Formula & Symmetry & System & Method & Remark & Result \\
\hline
Cu$_2$Co$_3$Y & P6/mmm & Fe replacing Co, 1 in 18 & DFT (r2SCAN) & - & density of states within about 0.4 eV of the Fermi level 0.663 states/eV per atom; spin polarisation near the Fermi level -44.16 %; net spin moment of the cell 26.88 μB; largest spin moment on one atom 2.915 μB \\
V7Pt & Im-3m & Al substituting for Pt, 1 in 4 & DFT (r2SCAN) & - & density of states within about 0.4 eV of the Fermi level 1.177 states/eV per atom \\
Co3Ni2Cu5 & P3m1 & - & HSEsol & - & density of states within about 0.4 eV of the Fermi level 0.399 states/eV per atom; spin polarisation near the Fermi level -42.98 %; largest spin moment on one atom 2.142 μB \\
Nb$_4$LiO$_6$ & Pmmm & neutral Li antisite on the Nb site (site 3 of 3), 33-atom cell & hybrid DFT (HSE06) & doubtful: the average over energy may be far from the value at the Fermi level itself, and can even change the other way & density of states within about 0.4 eV of the Fermi level 0.144 states/eV per atom \\
AlCoRuTa & F$\bar{4}$3m & - & DFT (r2SCAN) & - & density of states within about 0.4 eV of the Fermi level 0.344 states/eV per atom; spin polarisation near the Fermi level 96.70 %; largest spin moment on one atom 1.165 μB \\
Ti3AuC & Cmcm & N substituting for C, 1 in 6 & r2SCAN+SOC & - & density of states within about 0.4 eV of the Fermi level 0.692 states/eV per atom \\
Ag$_7$PtPd & P$\bar{6}$ & - & DFT-LDA & - & density of states within about 0.4 eV of the Fermi level 0.361 states/eV per atom \\
Pd$_3$Co$_3$Fe$_2$ & P$\bar{4}$m2 & Ru replacing Co (next to 2 Co, 4 Fe and 6 Pd), 1 in 12 & BEEF-vdW & - & density of states within about 0.4 eV of the Fermi level 0.868 states/eV per atom; spin polarisation near the Fermi level -49.07 %; net spin moment of the cell 46.16 μB; largest spin moment on one atom 3.010 μB \\
iron distannide (FeSn$_2$) & Fmmm & Pb replacing Fe, 1 in 12 & DFT (r2SCAN) & - & density of states within about 0.4 eV of the Fermi level 0.492 states/eV per atom; spin polarisation near the Fermi level -2.50 %; net spin moment of the cell 2.413 μB; largest spin moment on one atom 2.747 μB \\
Zr$_6$ScN$_8$ & Fm$\bar{3}$m & neutral vacant N site (6-fold site), 30-atom cell & r2SCAN+D3(BJ)-ATM & - & density of states within about 0.4 eV of the Fermi level 0.175 states/eV per atom \\
Zr5Ti3N8 & Cmm2 & Ta substituting for Zr (site 1 of 4), 1 in 10 & optPBE-vdW & - & density of states within about 0.4 eV of the Fermi level 0.395 states/eV per atom \\
Ag$_2$Au$_5$ & C2/c & - & SG4 & - & density of states within about 0.4 eV of the Fermi level 0.285 states/eV per atom \\
MoTa$_7$ & C2/m & Nb replacing Ta (next to 8 Ta), 1 in 28 & hybrid DFT (HSE06) & - & density of states within about 0.4 eV of the Fermi level 0.970 states/eV per atom \\
V3Mo & Fm-3m & W substituting for Mo, 1 in 8 & DFT (r2SCAN) & - & density of states within about 0.4 eV of the Fermi level 1.357 states/eV per atom \\
Al$_3$Ag$_4$MgCa$_2$ & P$\bar{4}$m2 & Mn replacing Mg, 1 in 4 & r2SCAN+rVV10 & - & density of states within about 0.4 eV of the Fermi level 0.482 states/eV per atom; spin polarisation near the Fermi level -1.90 %; net spin moment of the cell 4.073 μB; largest spin moment on one atom 4.285 μB \\
AlCo$_4$Nb & F$\bar{4}$3m & - & HSE12s & - & density of states within about 0.4 eV of the Fermi level 0.150 states/eV per atom; spin polarisation near the Fermi level 15.43 %; largest spin moment on one atom 2.256 μB \\
Nb3V & Fm-3m & - & TM & - & density of states within about 0.4 eV of the Fermi level 1.550 states/eV per atom \\
Sn$_2$Ge$_3$ & C2/m & Si replacing Ge (site 2 of 3), 1 in 18 & DFT-LDA & - & density of states within about 0.4 eV of the Fermi level 0.115 states/eV per atom \\
FeWNb$_{14}$ & P4/mmm & neutral Fe antisite on the Nb site (site 1 of 5), 32-atom cell & hybrid DFT (HSE06) & - & density of states within about 0.4 eV of the Fermi level 0.872 states/eV per atom \\
β-tungsten diphosphide & - & Li replacing W, 25% Li & DFT (PBEsol) & - & density of states within about 0.4 eV of the Fermi level 0.251 states/eV per atom \\
AlRh$_4$Y$_2$Ge$_3$ & P$\bar{4}$m2 & Au replacing Rh (site 1 of 3), 12.5% Au & BEEF-vdW & - & density of states within about 0.4 eV of the Fermi level 0.615 states/eV per atom \\
Mo$_3$WTaN$_5$ & P3m1 & Cr replacing W, 1 in 4 & DFT (PBEsol) & - & density of states within about 0.4 eV of the Fermi level 0.491 states/eV per atom; spin polarisation near the Fermi level 3.04 %; largest spin moment on one atom 1.226 μB \\
Mn$_2$TaGe & P4/mmm & Pb replacing Ta, 1 in 8 & DFT (PBEsol) & - & density of states within about 0.4 eV of the Fermi level 0.850 states/eV per atom; net spin moment of the cell 8.772 μB; largest spin moment on one atom 0.682 μB \\
Sn2S3Te & P1 & - & HISS & - & density of states within about 0.4 eV of the Fermi level 0.084 states/eV per atom \\